At the HSE06 hybrid DFT level, AgCu in Cmmm, #65 (remark: doubtful: it includes the strain energy of another functional's geometry) shows an E_form of 0.06 eV atom⁻¹.
At the DFT (PBEsol) level, In2SnS in I-42d, #122 shows an E_form of -0.19 eV atom⁻¹.
According to HSE06 hybrid DFT, CaMgAg5 in I-4m2, #119 has an E_form of -0.20 eV atom⁻¹.
At the r2SCAN meta-GGA level, MoWVSnS8 in Cm, #8 (remark: doubtful: it includes the strain energy of another functional's geometry) shows an E_form of -0.69 eV atom⁻¹.
According to DFT (PBEsol), KCdFCl2 in P2_1/m, #11 has an E_form of -1.81 eV atom⁻¹.
According to r2SCAN meta-GGA, a freestanding sheet of Bi3S4 in R-3m, #166 (1 monolayer) (remark: doubtful: it includes the strain energy of another functional's geometry) has an E_form of -0.30 eV atom⁻¹.
According to DFT (PBEsol), Y4Cu3AgSe8 in P3m1, #156 has an E_form of -1.22 eV atom⁻¹.
At the r2SCAN meta-GGA level, Zr2Ir6B in Fm-3m, #225 shows an E_form of -0.90 eV atom⁻¹.